At the HSE06 hybrid DFT level, palladium-site platinum (13-fold site) in Pd₃B in #62 (1 out of 24) shows a density of states within about 0.4 eV of the Fermi energy of 0.274 states/eV per atom.
According to DFT-LDA, a neutral Sn vacancy in Sr5Ga2Sn in Fmmm (32-atom cell) has a density of states within about 0.4 eV of the Fermi energy of 0.903 states/eV per atom.
According to mBEEF, tantalum-site lead in ditantalum nitride in #162 (1 out of 18) has a density of states within about 0.4 eV of the Fermi energy of 0.373 states/eV per atom.
At the DFT-LDA level, Sr₂ScAu₄Ga₃ in #115 shows a density of states within about 0.4 eV of the Fermi energy of 0.587 states/eV per atom.
According to HSE06 hybrid DFT, tin-site gallium (4-fold site) in Pt₂AgSn₄ in #166 (1 out of 16) has a density of states within about 0.4 eV of the Fermi energy of 0.297 states/eV per atom.
At the BLYP level, Nb₈Mn₅Fe₃ in #221 shows a density of states within about 0.4 eV of the Fermi energy of 0.799 states/eV per atom, a spin polarization ratio near the Fermi energy of 31.00 % and a largest on-site spin moment of 1.130 μB.
At the DFT-LDA level, Ti₃WCu₂ in #123 shows a density of states within about 0.4 eV of the Fermi energy of 1.085 states/eV per atom.
According to DFT-LDA, phosphorus-site sulfur in AsP in #166 (1 out of 26) has a density of states within about 0.4 eV of the Fermi energy of 0.205 states/eV per atom.